1. Al4Se3S (P3m1): LDA calculated bandgap energy 1.04 eV